Simulation summary

When Pb substituting for Sc (site 2 of 2) in YScO3 (space group R3) (1 in 8) is calculated with r2SCAN+rVV10, the substitution energy E_sub is 7.33 eV.